Simulation summary

Calculations on monoclinic Ba2Sr2AgAuO4F2 (space group Cm) (m/n superlattice, m = 2, n = 2) with HSE06 yield an average distance from Ba to its 3 nearest neighbors of 2.514 Å and an average distance from Sr to its 3 nearest neighbors of 2.381 Å.

Calculations on monoclinic Ba4AgAuO4F2 (space group C2/m) with HSE06 yield an average distance from Ba to its 3 nearest neighbors of 2.528 Å.

Calculations on BaCaZn2Bi2H2 (space group Pm) (1 + 1 superlattice) with HSE06 yield an average distance from Ba to its 3 nearest neighbors of 2.762 Å and an average distance from Ca to its 3 nearest neighbors of 2.530 Å.